crystal & case & functional & remark & quadrupole coupling C_Q of ¹⁷O [MHz] & field-gradient asymmetry η \\
\hline
low-density amorphous InGaZnO4 (4.75 g/cm³) & O atom (bonded to 1 In and 2 Zn; 2.95 Å from the defect) at an O vacancy (charge +2; the missing O was bonded to 1 Ga and 2 Zn; nearest metals Ga at 2.5 Å, Zn at 2.8 Å, Zn at 2.9 Å, In at 3.0 Å and Ga at 3.7 Å) & r²SCAN & such values missed their lab check; a learned potential made the glass & 5.62 & 0.24 \\